Calculated properties

Formula, Space group, System, Functional, Remark, Surface energy [J/m^2]
NiB (nickel monoboride), No. 62, "(100) facet, NSP calculation", r2SCAN, -, 1.96
HfNd2BO2N3(010) slab, No. 62, differently terminated, r2SCAN, perhaps lowered by a distortion, 0.81
BiSn2Pt3Hf2Lu(310) slab, No. 36, -, r2SCAN, -, 1.32
Ta2Zn2Sr4O11(112) slab, No. 8, -, r2SCAN, perhaps lowered by a distortion, 0.92
4H-aluminium nitride(10-10) slab, -, -, r2SCAN, -, 2.79
NaIn2SbN4, Pmn21, (120) surface, r2SCAN+rVV10, -, 1.52
Rh6Pt3Se16(0001) slab, No. 156, -, r2SCAN+rVV10, -, 0.28
Ga4Zr7C5(0001) slab, No. 164, -, r2SCAN, -, 1.26